CrNi8Ir2 [C2/m, monoclinic] was studied in DFT (r2SCAN), where its calculated band gap including spin-orbit coupling equals 0.00 eV.

CrV2Te4 [C2/m, monoclinic] was studied in DFT (r2SCAN), where its calculated band gap including spin-orbit coupling equals 0.00 eV.

In experiments on TaV2 (P63/mmc), the band gap is 0 eV (C14, a metal, no gap). TaV2 [P63/mmc, hexagonal] was studied in DFT (r2SCAN), where its calculated band gap including spin-orbit coupling equals 0.00 eV.

Within hybrid DFT (HSE06), PdPtCuSb [F-43m, cubic] is found to have a calculated band gap including spin-orbit coupling of 0.00 eV.

Pd4PtSb2 [P4/mmm, tetragonal] was studied in DFT (r2SCAN), where its calculated band gap including spin-orbit coupling equals 0.00 eV.

Ce6WO12 [R-3, rhombohedral] was studied in r2SCAN+U, where its calculated band gap including spin-orbit coupling equals 0.00 eV.

ZrW6Mo5 [Immm, orthorhombic] was studied in DFT (r2SCAN), where its calculated band gap including spin-orbit coupling equals 0.00 eV.

Within r2SCAN+rVV10, CsAg2Sb [R-3m, rhombohedral] is found to have a calculated band gap including spin-orbit coupling of 0.00 eV.

Within hybrid DFT (HSE06), RbMgInBi2 [I-4m2, tetragonal] is found to have a calculated band gap including spin-orbit coupling of 0.06 eV.

KBi(NH3) [Cm, monoclinic] was studied in hybrid DFT (HSE06), where its calculated band gap including spin-orbit coupling equals 0.00 eV.

Mn2IrGa [P4/mmm] was studied in DFT (r2SCAN), where its calculated band gap including spin-orbit coupling equals 0.00 eV.

Within r2SCAN+rVV10, Ba8SbAs3Br4 [R-3m] is found to have a calculated band gap including spin-orbit coupling of 1.10 eV.